Crystal	Case	Functional	Remark	log10 of the uptake selectivity for Ru(0001) over SiOCH (ratio of rates) at 150 °C	log10 of the uptake selectivity for Ru(0001) over SiOCH (ratio of rates) at 250 °C	log10 of the uptake selectivity for Ru(0001) over SiOCH (ratio of rates) at 350 °C
bare Ru(0001) versus methylated amorphous SiO2 (a model of SiOCH), with 2.8 Si-CH3 and 1.4 OH per nm²	initial uptake of (ethylcyclopentadienyl)(pyrrolyl)ruthenium after the inhibitor acetic acid (100 Pa; a full layer wherever it stays), precursor at 10 Pa	transition-state theory on rev-vdW-DF2//r2SCAN+rVV10 (no better than guessing on published processes)	this method missed its lab check on sticking probabilities; first steps on ideal surfaces, not a film's selectivity; one patch of a glass that a learned potential made; the slab may have a lower form; this approach missed its lab check on selectivity; uptake on Ru(0001) is rough; uptake on SiOCH may be too low	-55.0	-45.4	-38.8